{"formula": "elementary step CH3CH2CH2CH3* + * → CH3CH2CH2CH2* + H* on Co(0001)", "xc": "rev-vdW-DF2", "remark": "not checked against measurements", "reaction energy (each species adsorbed separately) [eV]": -0.03}
{"formula": "Si(SiH3)(PH2)(OH)-SiH3 dissolved in water", "case": "before any attack on the bond shown by the dash", "xc": "B3LYP-D4/C-PCM", "Si-Si distance (bond to the leaving group) [Å]": 2.347}
{"formula": "fluorine substituting for oxygen in amorphous InGaZnO4 generated with a cooling rate of 3 K/ps", "case": "at an O site originally bonded to Zn at 1.99 Å, In at 2.03 Å, In at 2.05 Å, Fermi level at the conduction band minimum, against ½F2 and ½O2", "xc": "DFT-HSE06", "remark": "a learned potential made the glass; not checked against measurements; one site in one model; the ion has left its site, so it's more like an interstitial near a neutral vacancy", "formation energy (charge -1) [eV]": 0.25}
{"formula": "MoCl4* on the Si-terminated hexagonal MoSi2(10-11) surface", "xc": "r2SCAN+rVV10//rev-vdW-DF2", "remark": "the same calculation in rev-vdW-DF2 missed its lab check on binding energies; the surface itself rearranges; some starts fell apart, so it may be short-lived", "harmonic free energy of adsorption at 10 Pa (200 °C) [eV]": -1.02, "harmonic free energy of adsorption at 10 Pa (300 °C) [eV]": -0.74, "harmonic free energy of adsorption at 10 Pa (400 °C) [eV]": -0.45}
{"formula": "bare Ru(0001)", "case": "W atom (in F3W; bonded to 3 F, and to 2 Ru of the surface) of the adsorbed product of the step WF4* → WF3* + F* (earlier: WF6 dissociates at its bond to F, then the fragment gives F to the face), coverage 0.99 per nm²", "xc": "r2SCAN ΔSCF on r2SCAN+rVV10 geometries", "remark": "not checked against measurements; the product may have lower forms; less sure for a transition metal in a compound", "core-level W 4f7/2 binding-energy shift (relative to W bonded to 6 F in gaseous WF6, after adding the adsorbate-free surface's work function) [eV]": -8.27, "initial-state part of the W 4f7/2 shift (relative to W bonded to 6 F in gaseous WF6, after adding the adsorbate-free surface's work function) [eV]": -3.96, "final-state (screening) part of the W 4f7/2 shift (relative to W bonded to 6 F in gaseous WF6, after adding the adsorbate-free surface's work function) [eV]": -4.31}
{"formula": "8-layer MoSe2 with AbA BcB CaC AbA BcB CaC AbA BcB stacking", "case": "sites lettered from the bottom, anions in capitals", "xc": "rev-vdW-DF2 with spin-orbit coupling", "remark": "not checked against measurements", "valence band maximum relative to the vacuum above (at Γ) [eV]": -5.286, "share of the valence band maximum on layer 1 from the bottom [%]": 0.00, "share of the valence band maximum on layer 2 from the bottom [%]": 0.00, "share of the valence band maximum on layer 3 from the bottom [%]": 0.00, "share of the valence band maximum on layer 4 from the bottom [%]": 0.00, "share of the valence band maximum on layer 5 from the bottom [%]": 5}
{"formula": "CoAl", "sg": "Pm-3m", "case": "randomly placed Co atoms on Al sites, 11.8 per 100 lattice sites, or 24% of the Al sites, begun with parallel moments, atoms at rest, averaged over directions, two spin channels in parallel", "xc": "PBEsol + Kubo-Greenwood", "remark": "not checked against measurements; spin mixing could raise it severalfold; functionals differ widely on it", "residual resistivity [μΩ cm]": 80.6, "residual resistivity per defect concentration [μΩ cm per % of sites]": 6.8}
{"formula": "dissociation of adsorbed SiHBr2 into adsorbed SiHBr and Br on Si/Ti-terminated C54 TiSi2(131) (a < b < c setting)", "xc": "RPBE//rev-vdW-DF2", "remark": "not checked against measurements", "reaction energy (each species adsorbed separately) [eV]": -0.91}